r²SCAN with HSE06 band edges predicts that substitutional lithium on the magnesium site in calcite-type magnesium carbonate (remark: further charges may be stable) has a zero-phonon line energy E_ZPL for capture of an electron by the defect with charge 0 of 5.30 eV, a relaxation energy E_rel (electron capture, initial charge 0) of 1.33 eV, a mean phonon energy ħω for electron capture at q = 0 of 106 meV, a Huang–Rhys factor S (lower bound, electron capture, q = 0) of 12.6, a classical energy barrier to non-radiative electron capture by the defect in charge state 0 of 2.95 eV and a peak photon energy emitted if electron capture by the 0 charge state is radiative of 3.96 eV.